Simulation summary

Q: What does PBE give for Sn₂Re₂S₇Se (space group Pm, no. 6) (remark: doubtful: it includes the strain energy of another functional's geometry)?
A: The formation energy is -0.13 eV atom⁻¹.